| compound | space group | functional | Eem(Mn²⁺) from r²SCAN+U [eV] |
|---|---|---|---|
| MgCdSeS | Pna2_1, #33 | r2SCAN+U, scaled to measurement | 2.27 |
| Mg3Al2Si3O12 | Ia-3d, #230 | r2SCAN+U, scaled to measurement | 2.13 |
| CdSnBr4 | C2/m, #12 | r2SCAN+U, scaled to measurement | 1.93 |
| Mg2CdSeS2 | Cmc21 | r2SCAN+U, scaled to measurement | 2.38 |
| beta-magnesium molybdate | C2/m, #12 | r2SCAN+U, scaled to measurement | 1.64 |
| CaAl2O4 (monocalcium aluminate) | P2_1, #4 | r2SCAN+U, scaled to measurement | 2.29 |
| Ca3(TeO3)2Br2 | C2/m, #12 | r2SCAN+U, scaled to measurement | 1.92 |
| Mg5CdS6 | P31m, #157 | r2SCAN+U, scaled to measurement | 2.35 |